Calculated properties

monoclinic In<sub>31</sub>PtSe<sub>32</sub>Te<sub>16</sub> in Cm, (11-1) surface plane; r2SCAN+rVV10; specific surface energy 0.5 J/m^2
potarite (PdHg) in P4/mmm; DFT (LDA); ρ 15.51 g cm⁻³; energy relative to competing phases -38 meV per atom; Fermi-level density of states 0.24 per eV per atom [expt.: density = 15.03 g/cm³ (potarite)]
hexagonal O<sub>9</sub>Ra<sub>3</sub>Te<sub>2</sub> in P6<sub>3</sub>/mmc; hybrid DFT (HSE06); calculated lowest direct bandgap 4.33 eV
orthorhombic GeLiNdO<sub>4</sub> in Pbcn; hybrid DFT (HSE06) (remark: 4f levels left out); calculated lowest direct bandgap 6.15 eV; calculated E<sub>gap</sub> with SO coupling 6.14 eV
orthorhombic AgCd<sub>2</sub>InS<sub>4</sub> in Pmn2<sub>1</sub>, carriers: holes; HSE06 with spin-orbit coupling where it matters, averaged at 300 K, over all directions; average hole effective mass (HSE06) 1.27 m_e
hexagonal Hg<sub>2</sub>Th in P6<sub>3</sub>/mmc; DFT (r2SCAN); ρ 13.55 g cm⁻³; energy relative to competing phases -57 meV per atom; cohesive energy per atom 2.65 eV/atom; Fermi-level density of states 0.26 per eV per atom
monoclinic Ag<sub>3</sub>P<sub>2</sub>S<sub>8</sub>Y in C2/c; r2SCAN+rVV10; E<sub>form</sub> -0.7 eV/atom
rhombohedral Pd<sub>3</sub>Se<sub>2</sub> in R32, (10-14) surface plane; r2SCAN+rVV10; specific surface energy 0.9 J/m^2
layered lithium chromite in R-3m; r2SCAN+U; calculated energy gap 3.5 eV
tetragonal GaTa<sub>2</sub> in I4/mcm; DFT (r2SCAN); elongation of the equilibrium crystal shape 1; flatness of the minimum-surface-energy crystal shape 1.09; percentage of total facet area from the dominant form in the equilibrium morphology 43 %; weighted surface energy of the Wulff shape 2.56 J/m^2; formation energy E<sub>f</sub> of 5 nm NPs 0.024 eV/atom; sphericity of the Wulff shape 0.97
orthorhombic Ba<sub>4</sub>In<sub>6</sub>O<sub>13</sub> in Iba2; HSEsol; calculated energy gap 1.7 eV
CsCl-type AgLi in Pm-3m, (100) surface plane, sites: 2; the study of adsorption in the RPA (on RPBE's orbitals and structures); RPA site-preference energy of CO (top minus best other site) -0.01 eV
rhombohedral Bi<sub>6</sub>MoO<sub>12</sub> in R-3, (14-50) surface plane; DFT (r2SCAN); E<sub>vac</sub> − E<sub>VBM</sub> 4.8 eV
hexagonal pentacopper silicide in P-62m; r2SCAN+rVV10; calculated energy gap 0.0 eV
K2AuHg in P21/m, (10-2) surface; DFT (r2SCAN); work function 2.2 eV
tetragonal Ir<sub>2</sub>PrZn<sub>4</sub> in P4<sub>2</sub>/mnm, (211) surface plane; DFT (r2SCAN); specific surface energy 1.3 J/m^2
hexagonal LaNiZn in P-62m, (20-21) surface plane, no spin; DFT (r2SCAN); specific surface energy 1.0 J/m^2
orthorhombic GeNbZr in Pnma, (210) surface plane; DFT (r2SCAN); specific surface energy 2.0 J/m^2
LaBi in Fm-3m, no spin; DFT (r2SCAN); E<sub>form</sub> -1.3 eV/atom [expt.: LaBi (NaCl type, Fm-3m): formation enthalpy = -53 kcal/mol, or -1.15 eV/atom]
orthorhombic CdSe<sub>4</sub>TeZn<sub>4</sub> in Imm2; DFT (r2SCAN); shear modulus 25 GPa; E 66 GPa
tetragonal Ag<sub>4</sub>SnTe<sub>5</sub> in I4/m; r2SCAN+rVV10; shear modulus 24 GPa; E 64 GPa
La4HfN5 in I4, neutral N vacancy, N-rich; DFT (r2SCAN); E<sub>form</sub> 3.5 eV
Sr2MgAg2 in C2/c; revTPSS; E<sub>form</sub> -0.2 eV/atom
trigonal BaGeO<sub>6</sub>Te in P312, (2-1-12) surface plane; r2SCAN+rVV10; specific surface energy 1.0 J/m^2
Ba2ZnGa in P21/m; DFT (r2SCAN); V/N 34 Å³ per atom
monoclinic CuPdS<sub>2</sub> in C2/m; DFT (r2SCAN); V/N 18 Å³ per atom
cubic calcium metatantalate; derived from a search for surface states (r2SCAN) (remark: may differ on a face or cut of like energy; the crystal distorts in a learned potential); semi-local surface gap normalised to the bulk value, E<sub>g</sub>,surf/E<sub>g</sub>,bulk 93 %
Lu2Mo3O12 in C2/c, (010) surface; DFT (r2SCAN); E<sub>vac</sub> − E<sub>VBM</sub> 8.2 eV
monoclinic FeSi<sub>3</sub>Zr<sub>3</sub> in C2/m; DFT (r2SCAN); E<sub>form</sub> -0.9 eV/atom
La10Sn3Sb3 in P-62m; r2SCAN+rVV10; compression modulus 51 GPa
orthorhombic Ca<sub>4</sub>InN in Cmcm; r2SCAN+rVV10 (remark: the magnetic order is undecided); max. atomic moment 0.12 Bohr magnetons; magnetization 0.01 T; abs((N_↑ − N_↓)/(N_↑ + N_↓)) at E<sub>F</sub> 51 %
ThIr5 in P6/mmm; DFT (r2SCAN); ρ 18.75 g cm⁻³; energy relative to competing phases 30 meV per atom; cohesive energy per atom 7.39 eV/atom; Fermi-level density of states 0.99 per eV per atom